Computed values

DFT (LDA) run on Sc-doped polar orthorhombic Hf0.5Zr0.5O2 (Pca2₁) with Sc on 12.5% of cation sites and charge-compensating vacancies on 3.12% of O sites, 0 GPa, Hf14Zr14Sc4O62 quasirandom supercell, single configuration, single domain, 1-axis on the long axis, 3-axis on the polarization vector as defined from cubic fluorite (remark: not checked against measurements; the polar phase is strongly distorted) finished: d31 = 4.6 pm/V, d32 = -4.1 pm/V, d15 = 6.3 pm/V, d24 = 16.0 pm/V
rev-vdW-DF2//r²SCAN+rVV10 run on atomic H adsorbed on fluorinated anatase TiO2(001), with 4.7 terminal F per nm², coverage 0.78 per nm² (remark: not checked against measurements; a self-trapped state could be lower; the gap nearly closes, so it's sensitive to the cell and method; distant slab atoms move, so it may depend on the cell's size; the real surface's reconstruction is left out) finished: adsorption energy E_ads (negative = exothermic) = -2.09 eV, E(adsorbate/surface) − E(surface) − ½E(H2) = 0.34 eV
rev-vdW-DF2 run on 3-layer stack of WSi2N4 in AbBcBbA CaAbAaC AcCbCcA stacking, site order: bottom to top, uppercase = anion (remark: not checked against measurements) finished: lattice constant set equal to that of the freestanding monolayer = 2.909 Å, interlayer binding energy Eb per interface = 24.84 meV Å⁻², ΔV (top vacuum − bottom vacuum) = -139.5 mV, out-of-plane 2D polarization (positive upward) = -1.235 pC/m
rev-vdW-DF2 run on CHF3 adsorbed on TiN(111), with a full layer of NH in the places of the next N, coverage 1.08 per nm², intact (remark: not checked against measurements; an idealized termination) finished: adsorption energy E_ads (negative = exothermic) = -0.25 eV
DFT-r2SCAN run on amorphous InGaZnO4 (a-InGaZnO4), Ga atom (bonded to 6 O; 3.92 Å from the defect) at an O vacancy (charge 0; the missing O was bonded to 3 In and 1 Ga; nearest metals In at 1.7 Å, In at 2.2 Å, Ga at 2.2 Å, In at 2.3 Å and Ga at 3.5 Å) (remark: such values missed their lab check; a learned potential made the glass; it may ionize in a larger cell) finished: ⁷¹Ga C_Q = 15.0 MHz, EFG tensor asymmetry = 0.73
rev-vdW-DF2 run on CF2 adsorbed on Rh(111) finished: q_ads (Bader) = -0.32 e, work function change upon adsorption at one adsorbate per 1.01 nm² = 0.20 eV, highest harmonic vibrational frequency of the adsorbate = 991 cm^-1
RPBE//rev-vdW-DF2 run on palladium silicide (Pd2Si) in P-62m, (10-10) surface plane, outer planes as cut: Si/Pd/Pd2Si/Pd at depths of 0.0/0.4/1.9/3.4 Å (remark: not checked against measurements) finished: surface formation energy (at mid-range chemical potentials) = 1.5 J/m²
DFT-HSE06 run on cubic gallium arsenide, chlorine in an interstitial position (remark: a lower state may be missing; spin-orbit coupling matters here, and is left out; this method missed its lab check) finished: (+/−) defect level above the top of the valence band = 1.00 eV, (+/−) defect level below the bottom of the conduction band = 0.36 eV
ωB97X-D3(BJ) run on gaseous SnCl4(NMe3)⁻, doublet, anion of: tetrachloro(trimethylamine)tin finished: maximum Hirshfeld spin population on a single Cl atom = 0.19, Hirshfeld spin population on the trimethylamine ligand = 0.08
PBEsol on r²SCAN geometries run on gallium phosphide (GaP) in F-43m, coherent twin interface on the (111) plane, rotation twin, stretched equally by 2% along both in-plane directions finished: fault-induced potential step ΔV (electron potential energy), crossing towards the cation face = 0.000 eV
DFT-r2SCAN run on amorphous Ga2O3 (a-Ga2O3), H atom (of a hydroxyl; nearest O at 0.983 and 1.92 Å; its O has Ga at 1.88 Å (which has 4 O), Ga at 1.99 Å (5 O)) at interstitial H (charge +1; as a hydroxyl; nearest metals Ga at 2.4 Å, Ga at 2.5 Å, Ga at 2.7 Å, Ga at 3.1 Å and Ga at 3.3 Å) (remark: such values missed their lab check, which had only other elements; a learned potential made the glass; includes a lasting rearrangement of the glass) finished: C_Q (e²qQ/h) of ²H = 0.237 MHz, EFG tensor asymmetry = 0.10
r²SCAN on HSE06 geometries run on β-silicon nitride, hydrogen–magnesium complex (H(i)–Mg(Si)), charge 0, spin 1/2, about Cs symmetry, nucleus: H with 1 N at 1.03 Å and 1 Mg at 2.12 Å, part of the defect, 3.75 Å from the atom with the most spin finished: ¹H Fermi contact coupling = -0.03 MHz, ¹H dipolar hyperfine coupling T (A∥ = a_iso + 2T) = 1.01 MHz, site spin magnetisation (Voronoi-cell integration) = 0.000 electrons
rev-vdW-DF2 run on reaction MoCl* → Mo* + Cl* on Mo(321) precovered with 7.2 Cl per nm², surface cell area 1.11 nm² (remark: this method missed its lab check on clean surfaces' barriers; the barrier may be far too high, as the path may not begin at the reactant's lowest pose; the saddle has no imaginary mode on a rigid slab; the layer rearranges into a higher form than its reference, and a lower one may exist) finished: transition-state destabilisation relative to the clean surface, both energies referenced to the gas (positive = less stable) = 2.40 eV
r²SCAN-D4//ωB97X-D3(BJ) run on gas-phase reaction Hf(CH3O)3Cp + SiH(NH2)3 → HfH(CH3O)2Cp + Si(NH2)3(OCH3), second reactant: a molecular model of a hydride on nitride; surface modeled: silicon nitride (remark: not checked against measurements; the saddle lies below the separated products; another of the model's groups binds in the highest saddle, which may lie too low) finished: Δ‡H at 298 K (singlet PES, referenced to separated reactants) = -6.9 kJ mol⁻¹
DD-r²SCAN run on HfO2 in Pca21, N on O's site next to interstitial H, in its lowest form at each charge (remark: not checked against measurements) finished: lowest principal value of the elastic dipole tensor for q = -2, EF = E_VBM (positive = expansive) = 1.9 eV, P2 (principal elastic dipole components ordered P1 ≤ P2 ≤ P3, positive = expansive), q = -2, EF = E_VBM = 11.0 eV, highest principal component of the elastic dipole tensor, P_max (charge state -2, Fermi level at the valence band maximum, positive for expansion of the host) = 16.6 eV
a collision-limit estimate on PBE0-D3(BJ) run on gas-phase reaction WF5Cl → WF5 + Cl (remark: not checked against measurements) finished: log10 of the upper-bound first-order rate constant (s⁻¹) in the high-pressure limit at 200 °C = -17.5, log10 of the upper-bound first-order rate constant (s⁻¹) in the high-pressure limit at 300 °C = -11.3, log10 of the upper-bound first-order rate constant (s⁻¹) in the high-pressure limit at 400 °C = -7.0
ωB97X-D3(BJ) run on gaseous Fe(acac)⁻, quintet, anion of: (acetylacetonato)iron finished: distance from the iron centre to a ligand oxygen atom = 2.112 Å, θ_O-Fe-O = 83 degrees
DD-PBE0 on HSE06 geometries run on bixbyite indium oxide in Ia-3, oxygen–silicon complex (O(i)–Si(In)), charge +2, spin 1/2, on the In site with 6 O at a mean 2.19 Å, about C1 symmetry, nucleus: In with 6 O at 2.07 to 2.49 Å, 3.09 Å from the atom with the most spin (remark: the sign means little, as η is near 1) finished: e²Qq/h of ¹¹⁵In = -91.2 MHz
r²SCAN + a Boltzmann size-effect model run on molybdenum phosphide (MoP) in P-6m2, (11-20) surface orientation, [0001] transport direction, no grain boundaries, purely diffuse surface scattering (remark: not checked against measurements; its bulk resistivity comes from a calculation that missed its lab check) finished: thin-film resistivity at 295 K and 5 nm thickness = 15.4 μΩ cm, thin-film resistivity at 295 K and 10 nm thickness = 12.1 μΩ cm, thin-film resistivity at 295 K and 20 nm thickness = 10.4 μΩ cm
harmonic transition-state theory on r²SCAN+rVV10//rev-vdW-DF2 run on the reaction SiH2N(CH3)2* → SiHN(CH3)2* + H* on Si-terminated MnP-type RhSi(011) (axes b < a < c) (remark: the same calculation in rev-vdW-DF2 missed its lab check on barriers) finished: log10(k1/s⁻¹), forward step, T = 200 °C = 8.1, log10(k1/s⁻¹), forward step, T = 300 °C = 9.1, log10(k1/s⁻¹), forward step, T = 400 °C = 9.7, 300 °C reverse rate constant per site at unit coverages, log10(k/s⁻¹) = 9.4
harmonic transition-state theory on RPBE//rev-vdW-DF2 run on the reaction Al(N(CH3)2)Br2* → AlBr2* + N(CH3)2* on Al-terminated Al3Ti(110) finished: log10(k1/s⁻¹), forward step, T = 200 °C = 5.1, log10(k1/s⁻¹), forward step, T = 300 °C = 6.6, log10(k1/s⁻¹), forward step, T = 400 °C = 7.7, 300 °C reverse rate constant per site at unit coverages, log10(k/s⁻¹) = 7.1, log10 of the probability of reaction per surface impingement from the gas at 300 °C = -0.8
HSE06-D3(BJ)//r²SCAN+rVV10 with a ωB97M-V cluster correction run on chlorine-terminated Si(001)-2×1 surface, reaction AsH3(g) + Cl* → AsH2* + HCl(g) (exchange with a surface group; the two bonds swap partners) at a surface Ge atom next to Si, 2.36 nm² supercell (remark: not checked against measurements) finished: reactant adsorption energy (negative if bound) = -0.18 eV, reaction energy from separated reactants to separated products = -0.07 eV, reaction energy ΔEr before product desorption, referenced to the separated reactants = 0.09 eV
ωB97X-D3(BJ) run on vapor-phase HCl addition to MoOF4 producing Mo(OH)ClF4 finished: q(Mo) (Hirshfeld, product) = 1.05 e
r²SCAN-D4//ωB97X-D3(BJ) run on gas-phase dissociative ionization e⁻ + i-Si4H10 → Si(SiH3)3 + H⁺ + 2 e⁻ (remark: not checked against measurements) finished: thermodynamic threshold energy at 0 K = 16.99 eV
RPBE ΔSCF on r²SCAN+rVV10 geometries run on clean Ru(0001), N atom (bonded to 2 C and Si, and to Ru of the surface; one of 3 alike) of intact adsorbed SiH(NMe2)3, surface coverage 0.99 nm⁻² (remark: not checked against measurements; at best metastable, as a reacted form is lower) finished: N 1s XPS chemical shift vs. gas-phase SiH[N(CH3)2]3 (N bonded to 2 C and Si) after adding the surface's pre-adsorption work function = 0.83 eV
r²SCAN+rVV10 run on amorphous SiOCN with 11% H (modelled as Si40O40N18C10H14), reaction Si-N + HF → Si-F + H-N of one molecule with one Si-N bond, at one 1.75 Å bond picked for a low product, with the attacked Si bonded to 2 O and 2 N, and the leaving N to 3 Si at angles of 125° and 126° to the bond, in the product (remark: the glass is a bond-switching model) finished: leaving-group distance d(Si–N_lg) at the attacked Si = 3.33 Å, distance from the molecule-derived F to the attacked Si site = 1.58 Å, interatomic distance between the reacting molecule's F and the migrating H = 3.32 Å, N(leaving)–H(transferred) distance = 1.01 Å
a collision-limit estimate on ωB97M(2)//PBE0-D3(BJ) run on the gas-phase reaction Cu(hfac)2(OMe2) → Cu(hfac)2 + Me2O, hfac: hexafluoroacetylacetonato (remark: not checked against measurements) finished: log10 of the upper-bound first-order rate constant (s⁻¹) in the high-pressure limit at 200 °C = 11.5, log10 of the upper-bound first-order rate constant (s⁻¹) in the high-pressure limit at 300 °C = 12.7
ωB97M-V//ωB97X-D3(BJ) run on gaseous Ru(Me-amd), name: (N,N'-dimethylacetamidinato)ruthenium finished: contribution of ruthenium 5s atomic orbitals to the molecular orbital holding the excess electron in the relaxed anion = 71 %, contribution of nitrogen 2p atomic orbitals to the molecular orbital holding the excess electron in the relaxed anion = 5 %, fraction of the relaxed anion's excess-electron orbital outside the occupied free-atom shells = 18 %, rms radius of the added electron's orbital at the anion equilibrium geometry = 2.5 Å
LC-ωPBE-D3(BJ)/SMD//B3LYP-D4 run on aqueous cleavage of the P-O bond of [PH(O)(OH)-OPH(O)2]⁻ by water, 3 additional explicit water molecules, pure water, direct pathway without an adduct (remark: this method missed its lab check) finished: Gibbs energy change ΔG for forming the prereaction complex from the separated reactants at 25 °C = -6.3 kJ mol⁻¹, Gibbs energy of the transition state relative to the separated reactants (P-O forms, P-O breaks and H transfer, 25 °C) = 94.9 kJ/mol, ΔG of the product complex vs. separated reactants (25 °C) = -31.2 kJ mol⁻¹
r²SCAN+rVV10 run on clean AlN(10-10), neutral Ge atom on Al's site, 1.23 nm² cell finished: average Ge–host bond length in the topmost atomic layer = 1.90 Å, average Ge–host bond length for Ge in the second atomic layer = 1.86 Å, d_mean of the Ge–host bonds, Ge in the 3rd atomic layer = 1.87 Å, mean length of the Ge atom's bonds to the host (in the fourth atomic layer) = 1.87 Å, average Ge–host bond length for Ge in the sixth atomic layer = 1.87 Å
ωB97M-V//ωB97X-D3(BJ) run on gas-phase dissociation Pd(allyl)⁺ → Pd + allyl⁺ (remark: not checked against measurements; unsure, as CCSD(T) disagrees) finished: dissociation energy D_0 = 3.14 eV
r²SCAN+rVV10 run on Dy-doped polar orthorhombic HfO2 (Pca2₁) with Dy on 12.5% of cation sites and charge-compensating vacancies on 3.12% of O sites, fully relaxed at zero stress, one Hf28Dy4O62 special quasirandom structure, uniform switching path that exchanges the polar and spacer layers (remark: 4f levels left out) finished: V‡ per cation site = 33.96 Å³, calculated Eg (at the transition state) = 4.4 eV